SrPbSn2O6 (space group Amm2) was studied in PBE, where its average electron effective mass equals 0.23 mₑ.
Within PBEsol, β-zinc pyrovanadate (space group C2/m) ((010) biaxial strain, ε = +2%) is found to have an average electron effective mass of 1.30 mₑ.
KLaHf2O6 (space group Amm2) was studied in PBEsol, where its average electron effective mass equals 0.62 mₑ.
Within r2SCAN+D3(BJ), AlGa5N6 (space group P-6m2) is found to have an average electron effective mass of 0.18 mₑ.
Cu2S (space group P43212) (+1% uniaxial strain along [110], other dimensions held) was studied in r2SCAN, where its average electron effective mass equals 0.28 mₑ.
MgGeO2 (space group P4mm) (pressurized to 3 GPa) was studied in LDA, where its average electron effective mass equals 0.86 mₑ.
ordered Sc0.625Al0.375N (space group P3m1) was studied in PBE, where its average electron effective mass equals 0.36 mₑ.
GeSiAs2O (space group Cc) (-2.4% biaxial strain in the (100) plane) was studied in PBEsol, where its average electron effective mass equals 0.31 mₑ.
HfO2 (hafnia) (space group P42/nmc) ((001) biaxial strain, ε = +1.5%) was studied in r2SCAN, where its average electron effective mass equals 0.75 mₑ.
Within r2SCAN+D3(BJ), SnGe2SiO8 (space group C2/m) ((001) biaxial strain, ε = +1.5%) is found to have an average electron effective mass of 0.28 mₑ.
Within PBEsol, ordered Sn0.75Ge0.25O2 (space group C2/m) (under biaxial strain of +3% in the (001) plane, other dimensions fixed) (remark: doubtful: the gap is so narrow that the bands may be inverted) is found to have an average electron effective mass of 0.13 mₑ.
Within PBEsol+D3, ZnGeCl6 (space group R-3) is found to have an average electron effective mass of 0.49 mₑ.
α-BeCl2 (space group Ibam) (-1% biaxial strain in the (100) plane) was studied in GLLB-SC, where its average electron effective mass equals 0.66 mₑ.
GeTeO4 (space group Cmmm) (pressurized to 10 GPa) was studied in MS2, where its average electron effective mass equals 0.79 mₑ.
Within AM05, In2AlN3 (space group P3m1) (-2% biaxial strain in the (0001) plane) (remark: doubtful: the gap is so narrow that the bands may be inverted) is found to have an average electron effective mass of 0.06 mₑ.
WMo3S6Te2 (space group Imm2) ((010) biaxial strain, ε = -3%) was studied in r2SCAN+D3(BJ) (remark: doubtful: the gap is so narrow that the bands may be inverted), where its average electron effective mass equals 0.48 mₑ.